Simulation summary

We ran HSE06-D3(BJ)//r²SCAN+rVV10 on the etch step Cl2(g) → Cl (on a further Si) + Cl (on a further Si), with the surface's Si-Si parted (the first reaction of Cl2 near the C-Si back bond of (*Si)2CCl2; once the site has reacted with 1 Cl2; C in place of the reacting Si atom) on Cl-terminated Si(100)-(2×1) (one Cl per dimer atom) (lateral cell size: 1.18 nm²) (remark: includes the strain of a crowded layer; its k-points omit Γ, so the gap may be too wide) and found that its calculated energy gap Eg of the thin slab with its surface states prior to the reaction is 1.97 eV, its vacuum-aligned HOMO level of the starting slab is -6.54 eV, its slab conduction band minimum (CBM) including surface states, relative to vacuum, before reaction is -4.57 eV, its calculated gap between the highest occupied and lowest unoccupied levels of the thin slab at the TS, including surface states is 1.75 eV and its calculated thin-slab energy gap with the products still on the surface, taking surface states into account is 2.09 eV.

We ran HSE06-D3(BJ)//r²SCAN+rVV10 on the etch step (*O)2SiF2 + HCl(g) → (*O)SiClF2 + *OH (HCl breaking the Si-O back bond) on α-quartz SiO2(0001) with 9.7 F per nm² (1.44 nm² cell) (remark: one edge is a state of the slab's back) and found that its calculated energy gap Eg of the thin slab with its surface states prior to the reaction is 7.75 eV, its vacuum-aligned HOMO level of the starting slab is -10.33 eV, its slab conduction band minimum (CBM) including surface states, relative to vacuum, before reaction is -2.58 eV, its calculated gap between the highest occupied and lowest unoccupied levels of the thin slab at the TS, including surface states is 6.29 eV and its calculated thin-slab energy gap with the products still on the surface, taking surface states into account is 7.29 eV.

We ran HSE06-D3(BJ)//r²SCAN+rVV10 on the reaction N-H* + SiMe3(NHSiMe3) → N-SiMe2(NHSiMe3)* + CH4 (first ligand exchange) on β-Si3N4(0001) with 6.0 NH2 and 6.0 NH per nm² (1.50 nm² cell) and found that its calculated initial band gap Eg of the thin slab with its surface states is 4.14 eV, its vacuum-referenced highest occupied level of the unreacted slab is -4.87 eV, its lowest unoccupied orbital energy of the unreacted slab on the vacuum scale is -0.73 eV, its calculated gap between the highest occupied and lowest unoccupied levels of the thin slab at the transition state (surface states included) is 3.97 eV, its calculated band gap of the thin slab after the reaction step (surface states included, any gas-phase product removed) is 4.28 eV and its vacuum-referenced highest occupied level of the reacted slab once any volatile product has desorbed is -5.19 eV.

When the etch step (*Ge)2GeF2 + HF(g) → (*Ge)GeF3 + *GeH (HF breaking the Ge-Ge back bond; once the site has reacted with 1 F2) on Ge(100)-(2×1), with one F on each dimer atom (1.28 nm² cell) is calculated with HSE06-D3(BJ)//r²SCAN+rVV10 (remark: its k-points omit Γ, so the gap may be too wide), the calculated energy gap Eg of the thin slab with its surface states prior to the reaction is 1.75 eV, the vacuum-aligned HOMO level of the starting slab is -7.62 eV, the slab conduction band minimum (CBM) including surface states, relative to vacuum, before reaction is -5.87 eV, the calculated gap between the highest occupied and lowest unoccupied levels of the thin slab at the TS, including surface states is 1.56 eV and the calculated thin-slab energy gap with the products still on the surface, taking surface states into account is 1.84 eV.